compound; space group; theory; remark; enthalpy of formation [eV per atom]
ZnPb2HgS4; P-42m; LDA; -; -0.4
LiPdGa2; Fm-3m; MS2; -; -0.6
GaIn2YN4; #6; r2SCAN; -; -0.6
ZnNiH3; Pm-3m; PBEsol; -; 0.2
Ga4ScLa; #191; r2SCAN+SOC; -; -0.7
SbInO3; #62; r2SCAN; -; -1.5
Ga6Se5S; #156; HSE06+D3(BJ); -; -0.7
HfZrSnN; P-6m2; r2SCAN; -; -1.2
Sr4GeSeI2; #10; optB88-vdW; -; -1.6
TaTiSi; #129; LDA; doubtful: it includes the strain energy of another functional's geometry; -0.5
W2TiTa; #225; rMS-RPBEl; -; 0.0
Na2HfCl4Br2; I4/m; optB88-vdW; -; -2.0
ZnHg2Te3; #44; r2SCAN; -; -0.3
InScK2Cl6; #148; r2SCAN; -; -2.1
BeNa2GeSe2S2; #5; PBEsol; -; -0.8
Ag2SrSe2; #164; PBEsol; -; -0.9